Computed values

cubic MgCu2(100) on top of tetragonal ZrO2(100), lattice match 3; r2SCAN+rVV10 with HSE06 band edges (remark: this method failed a lab check: a barrier's change between two metals on one substrate); n-type barrier height 1.31 eV; p-type barrier height 4.39 eV
I4/mcm Mo5Ge3(110) on P3121 AlAsO4(01-12); r2SCAN+rVV10 with HSE06 band edges (remark: this method failed a lab check: a barrier's change between two metals on one substrate); n-type barrier height 1.68 eV; p-type barrier height 4.55 eV
cubic V3Sn(100) on top of monoclinic HfZrO4(001) [ferroelectric hafnia (100)]; r2SCAN+rVV10 with HSE06 band edges (remark: this method failed a lab check: a barrier's change between two metals on one substrate); n-type barrier height 1.64 eV; p-type barrier height 4.08 eV
Im-3m Ta(110) on Cmcm BaZnOS(010); r2SCAN+rVV10 with HSE06 band edges (remark: this method failed a lab check: a barrier's change between two metals on one substrate); n-type barrier height 0.464 eV; p-type barrier height 2.91 eV
tetragonal MoO2(101) on top of cubic GaP(110); r2SCAN+rVV10 with HSE06 band edges (remark: this method failed a lab check: a barrier's change between two metals on one substrate); n-type barrier height 1.04 eV; p-type barrier height 1.17 eV
I4/mmm VNi3(001) on P4mm BaTiO3(100); r2SCAN+rVV10 with HSE06 band edges (remark: this method failed a lab check: a barrier's change between two metals on one substrate); n-type barrier height 0.116 eV; p-type barrier height 3.17 eV
monoclinic Ta2Se3(10-1) on top of monoclinic Zn2V2O7(110); r2SCAN+rVV10 with HSE06 band edges (remark: this method failed a lab check: a barrier's change between two metals on one substrate); n-type barrier height 0.326 eV; p-type barrier height 3.13 eV
tetragonal Fe2B(001) on top of triclinic HfZrO4(001) [baddeleyite (001)]; r2SCAN+rVV10 with HSE06 band edges (remark: this method failed a lab check: a barrier's change between two metals on one substrate); n-type barrier height 1.25 eV; p-type barrier height 4.12 eV
hexagonal Mo2GaC(0001) on top of orthorhombic BiVO4(001); r2SCAN+rVV10 with HSE06 band edges (remark: this method failed a lab check: a barrier's change between two metals on one substrate); n-type barrier height 0.377 eV; p-type barrier height 3.17 eV
1L MoSe2/TiSe2; r2SCAN+rVV10 with HSE06 band edges (remark: this method failed a lab check: a barrier's change between two contacts, against spectra); n-type barrier height 1.53 eV; p-type barrier height 0.276 eV
cubic Al(100) on top of cubic MnS(100); r2SCAN+rVV10 with HSE06 band edges (remark: this method failed a lab check: a barrier's change between two metals on one substrate); n-type barrier height 1.50 eV; p-type barrier height 1.32 eV
1L MoSi2N4/Nb2CS2; r2SCAN+rVV10 with HSE06 band edges (remark: this method failed a lab check: a barrier's change between two contacts, against spectra); n-type barrier height 1.92 eV; p-type barrier height 0.461 eV
W(100) (Im-3m) on top of cubic Gd2Ti2O7(100); r2SCAN+rVV10 with HSE06 band edges (remark: this method failed a lab check: a barrier's change between two metals on one substrate; 4f levels left out); n-type barrier height 0.458 eV; p-type barrier height 4.03 eV
1L GeSe/Re(10-10); r2SCAN+rVV10 with HSE06 band edges (remark: the sheet didn't stay whole; this method failed a lab check: a barrier's change between two contacts, against spectra); n-type barrier height 0.687 eV; p-type barrier height 1.18 eV
1L PtTe2/Ir(111); r2SCAN+rVV10 with HSE06 band edges (remark: this method failed a lab check: a barrier's change between two contacts, against spectra); n-type barrier height 1.02 eV; p-type barrier height -0.369 eV
cubic Pt(111) on top of monoclinic PrNbO4(010); r2SCAN+rVV10 with HSE06 band edges (remark: this method failed a lab check: a barrier's change between two metals on one substrate; 4f levels left out); n-type barrier height 1.67 eV; p-type barrier height 3.57 eV
MoSi2 on InGaP2(001); r2SCAN with HSE06 band edges (remark: this method failed a lab check: a barrier's change between two contacts on one III–V crystal; this method failed a lab check: a barrier's change between two nitrides or other such compounds on Si or Ge); n-type barrier height 0.892 eV; p-type barrier height 0.841 eV
cubic Ag(110) on top of tetragonal K2PtCl4(100); r2SCAN+rVV10 with HSE06 band edges (remark: this method failed a lab check: a barrier's change between two metals on one substrate); n-type barrier height 0.827 eV; p-type barrier height 2.24 eV
PtGe on a SiGe(110) substrate; r2SCAN with HSE06 band edges; n-type barrier height 1.08 eV; p-type barrier height -0.0454 eV
cubic HoRh(110) on top of monoclinic Y2Si2O7(110); r2SCAN+rVV10 with HSE06 band edges (remark: this method failed a lab check: a barrier's change between two metals on one substrate; 4f levels left out); n-type barrier height 1.70 eV; p-type barrier height 4.92 eV
CaF2(111) (fluorite structure) with a CuPd(110) overlayer; r2SCAN+rVV10 with HSE06 band edges; n-type barrier height 4.20 eV
Pt on an AlGaAs2(001) substrate; r2SCAN with HSE06 band edges (remark: this method failed a lab check: a barrier's change between two contacts on one III–V crystal; this method failed a lab check: a barrier's change between two nitrides or other such compounds on Si or Ge); n-type barrier height 1.04 eV; p-type barrier height 0.704 eV
monolayer SnSe on Ta2Se; r2SCAN+rVV10 with HSE06 band edges (remark: this method failed a lab check: a barrier's change between two contacts, against spectra); n-type barrier height 0.622 eV; p-type barrier height 0.923 eV
cubic Ag(110) on top of monoclinic MgWO4(110), lattice match 3; r2SCAN+rVV10 with HSE06 band edges (remark: this method failed a lab check: a barrier's change between two metals on one substrate); n-type barrier height 0.349 eV; p-type barrier height 4.46 eV